Compound; Symmetry; Case; Functional; Remark; Energy referenced to the solution from a ferromagnetic initial guess [meV per Mn atom]
Na5MnO4; Pmn21; no spin; PW91; doubtful: it includes the strain energy of another functional's geometry; 1649
Mn2CsP2; I4/mmm; treated as non-magnetic; DFT (LDA); doubtful: it includes the strain energy of another functional's geometry; 256.0